Calculated properties

Task: estimate the MS2 result for monoclinic Ta₄CoNi₃Si₄ (Pm, No. 6) (remark: doubtful: the average over energy may be far from the value at the Fermi level itself, and can even change the other way).
Answer: N(E) within ~0.4 eV of EF 0.534 states/eV per atom

Q: What does GFN1-xTB (tight binding) give for trigonal TaW₃S₇Se (P3m1, No. 156) (under biaxial strain of +3% in the (0001) plane)?
A: The N(E) within ~0.4 eV of EF is 0.242 states/eV per atom, the E(ε) − E(0) is 20.24 meV per atom and the half-trace of the in-plane stress tensor (compression negative) is 5.975 GPa.

Q: What does PBE give for Ta7TiC8 (Pmmm) (-0.8% biaxial strain in the (001) plane)?
A: The N(E) within ~0.4 eV of EF is 0.307 states/eV per atom, the E(ε) − E(0) is 3.287 meV per atom and the half-trace of the in-plane stress tensor (compression negative) is -5.684 GPa.

Task: estimate the r2SCAN+rVV10 result for orthorhombic PdBi₂ (Pnnm, No. 58).
Answer: N(E) within ~0.4 eV of EF 0.423 states/eV per atom